Calculated properties

HSE06 on r2SCAN geometries gives an In atom (bonded to 5 O at 2.10 to 2.25 Å) in low-density a-InGaZnO4 (ρ = 5.24 g/cm³) (defect-free quenched configuration #1) (remark: such values missed their lab check, which had only other elements; a learned potential made the glass) a quadrupole coupling C_Q of ¹¹⁵In of 242 MHz.